orthorhombic titanium platinum silicide (TiPtSi2) in No. 26, (010)-oriented surface, 6.6 Å film by PBE (remark: doubtful) -> N(E) within ~0.2 eV of E_F 0.466 states/eV per atom
hexagonal intermetallic Sc4InGa in No. 187 by MACE-MPA-0 (machine-learned potential) -> shear modulus (VRH average) 40.95 GPa, Hill-averaged Young's modulus 102.3 GPa, stiffness matrix element C11 115.6 GPa, stiffness matrix element C12 54.84 GPa, stiffness matrix element C13 35.60 GPa, stiffness matrix element C33 129.7 GPa
indium gallium sulfide (In3GaS4), nanosheet by HSE06 (remark: doubtful) -> conduction band minimum below the vacuum level 4.1 eV
rhombohedral CdZnSeTe(11-20) surface in No. 160, 4.4 Å film by PBE -> average nearest-neighbour interatomic distance 2.514 angstrom, extent of the slab's atomic coordinates along the surface normal 2.668 angstrom, minimum nearest-neighbour distance 2.426 angstrom
Ga4AlP5 in Imm2 by PBE -> heat of formation -0.5 eV atom⁻¹
triclinic tin silicide (Sn3Si) in No. 1 by r2SCAN (remark: doubtful: it includes the strain energy of another functional's geometry) -> mixing energy relative to Si and Sn in the R-3 structure 78.44 meV atom⁻¹
orthorhombic zirconium titanium tungsten nitride (ZrTiW2N2) in No. 38, (010)-oriented surface, 7.0 Å film by PBE -> theoretical band-gap energy 0.0 eV
monoclinic tungsten molybdenum silicide (WMoSi4) in No. 12 by PET-MAD-S 1.6 (machine-learned potential) -> heat of formation -0.4 eV atom⁻¹
orthorhombic nickel germanide(010) surface, 6.9 Å film by PBE -> work function 4.6 eV
trigonal tantalum zinc sulfide (Ta2ZnS4) in No. 164, nickel-for-zinc substitution, 1 in 4 by PBE+D3(BJ) (remark: doubtful) -> N(E) within ~0.4 eV of E_F 0.226 states/eV per atom, spin polarization near E_F -23.62 %
GaAlNAs in R3m by PBE -> N(E) within ~0.4 eV of E_F 0.154 states/eV per atom
tetragonal barium hafnium oxide (Ba2HfO4) in No. 139, (001)-oriented surface, 6.8 Å film by PBE -> valence band maximum below the vacuum level 3.6 eV